formula	space group	method	remark	energy of mixing from InGaCuO4 and AlGaCuO4 in the R3m structure [meV/atom]
ordered Al<sub>0.5</sub>In<sub>0.5</sub>GaCuO<sub>4</sub>	Pm, monoclinic	r2SCAN	doubtful: it includes the strain energy of another functional's geometry	-5.080